Ge with 35% Si, doped with 10^20.7 cm⁻³ Ga and 10^20 cm⁻³ Sn, grown at 550 °C with 10^0 bar of hydrogen by our DFT code (r2SCAN) → log10 of the holes per cm³ 20.70
AlAs + 20% InAs (dopants: Cd 10^19/cm³ and Te 10^18.7/cm³, growth conditions: 900 °C and anion share 0.85) by VASP (PBEsol with hybrid band edges) → log10 of the holes per cm³ 17.73, log10 of the solubility per cm³ 19.17, supersaturation -0.0918 eV
CuAlO2 with 50% CuGaO2, doped with 10^19.9 cm⁻³ Mg, grown at 950 °C with anion share 0.6 and copper share 1 and 10^−2 bar of hydrogen, annealed at 600 °C by our DFT code (r2SCAN) (remark: hydrogen from H2 or its compound with the anion, whichever gives it the lower chemical potential) → log10 of the holes per cm³ 19.36, supersaturation -0.813 eV
350 °C-grown CuI + 15% CuBr alloy (anion share 0.66, Zn dopant at 10^19.5 atoms/cm³) by VASP (PBEsol with hybrid band edges) → log10 of the holes per cm³ 18.77, acceptor level 0.163 eV